Simulation summary

With G0W0@r²SCAN (with r²SCAN's spin-orbit coupling added), we obtain for IrAsSe (#31) a minimum vertical band gap from one-shot GW with spin-orbit coupling of 1.76 eV and a smallest vertical gap minus band gap by single-shot GW including spin-orbit effects of 0.72 eV.

With G0W0@r²SCAN (with r²SCAN's spin-orbit coupling added), we obtain for WTeSe (P-6m2) a minimum vertical band gap from one-shot GW with spin-orbit coupling of 0.62 eV and a smallest vertical gap minus band gap by single-shot GW including spin-orbit effects of 0.00 eV.

With G0W0@r²SCAN (with r²SCAN's spin-orbit coupling added), we obtain for Ag2Ta4O11 (R-3c) a minimum vertical band gap from one-shot GW with spin-orbit coupling of 4.31 eV and a smallest vertical gap minus band gap by single-shot GW including spin-orbit effects of 0.04 eV.

Calculations on InNbF8 (#2) with G0W0@r²SCAN (with r²SCAN's spin-orbit coupling added) yield a minimum vertical band gap from one-shot GW with spin-orbit coupling of 9.29 eV and a smallest vertical gap minus band gap by single-shot GW including spin-orbit effects of 0.07 eV.

Calculations on ordered CsSe0.5S0.5 (#14) with G0W0@r²SCAN (with r²SCAN's spin-orbit coupling added) yield a minimum vertical band gap from one-shot GW with spin-orbit coupling of 3.87 eV and a smallest vertical gap minus band gap by single-shot GW including spin-orbit effects of 0.15 eV.

Calculations on In5RhTe3O18 (C2) with G0W0@r²SCAN (with r²SCAN's spin-orbit coupling added) yield a minimum vertical band gap from one-shot GW with spin-orbit coupling of 2.20 eV and a smallest vertical gap minus band gap by single-shot GW including spin-orbit effects of 0.08 eV.

Calculations on Ge5O(AsO4)6 (#148) with G0W0@r²SCAN (with r²SCAN's spin-orbit coupling added) yield a minimum vertical band gap from one-shot GW with spin-orbit coupling of 6.11 eV and a smallest vertical gap minus band gap by single-shot GW including spin-orbit effects of 0.00 eV.

Calculations on Li5GaAs2S (#119) with G0W0@r²SCAN (with r²SCAN's spin-orbit coupling added) yield a minimum vertical band gap from one-shot GW with spin-orbit coupling of 2.12 eV and a smallest vertical gap minus band gap by single-shot GW including spin-orbit effects of 0.00 eV.

Calculations on CaY2HfSe6 (#12) with G0W0@r²SCAN (with r²SCAN's spin-orbit coupling added) yield a minimum vertical band gap from one-shot GW with spin-orbit coupling of 3.09 eV and a smallest vertical gap minus band gap by single-shot GW including spin-orbit effects of 0.61 eV.

With G0W0@r²SCAN (with r²SCAN's spin-orbit coupling added), we obtain for pyrite-type CdSe2 a minimum vertical band gap from one-shot GW with spin-orbit coupling of 1.85 eV and a smallest vertical gap minus band gap by single-shot GW including spin-orbit effects of 0.24 eV.

Calculations on CdBeS2 (I-42d) with G0W0@r²SCAN (with r²SCAN's spin-orbit coupling added) yield a minimum vertical band gap from one-shot GW with spin-orbit coupling of 3.96 eV and a smallest vertical gap minus band gap by single-shot GW including spin-orbit effects of 0.00 eV.

With G0W0@r²SCAN (with r²SCAN's spin-orbit coupling added), we obtain for Zn2InAsTe2 (Imm2) a minimum vertical band gap from one-shot GW with spin-orbit coupling of 1.49 eV and a smallest vertical gap minus band gap by single-shot GW including spin-orbit effects of 0.00 eV.